Calculated properties

With HSE06 hybrid DFT, we obtain for Co substituting for Fe (site 2 of 2) in HFeO2 [P1] (1 in 16) (remark: doubtful: the run may have ended in a false, metastable or unconverged electronic or spin state) a calculated max. energy gap near EF of 1.802 eV, a calculated highest occupied to lowest unoccupied eigenvalue gap of 1.802 eV and a total magnetization of the cell of 3 Bohr magnetons. Calculations on an aluminum-for-boron substitution in orthorhombic Ga3BP4 [No. 38] (1 in 4) with WC yield a calculated max. energy gap near EF of 1.056 eV and a calculated highest occupied to lowest unoccupied eigenvalue gap of 1.056 eV. With r2SCAN+D4, we obtain for monoclinic LaSbO4(001) [No. 15] (10.2 Å film) a CBM depth below vacuum of 3.2 eV. Calculations on the (010) surface of SrAgCrTe3 [P21/m] (8.4 Å film) with TASK yield a largest on-site spin moment of 3.772 Bohr magnetons. With PBEsol+DMFT, we obtain for cubic GaMn2Ta [No. 225] a largest long-lived d-shell local moment in the paramagnetic state of 0.951 Bohr magnetons and an instantaneous d-shell moment (maximum over sites) of 2.114 Bohr magnetons. Calculations on orthorhombic AlIn2N2P(010) [No. 44] (5.0 Å film) with GGA-PBEsol yield a work function of 4.1 eV. Calculations on a nickel-for-copper substitution in tetragonal CuHf3 [No. 123] (1 in 8) with r2SCAN meta-GGA yield a substitution energy of -0.5 eV. Calculations on cubic BiAuSr2 [No. 225] with PET-OMAD-S (machine-learned potential) yield a heat of formation of -0.8 eV per atom.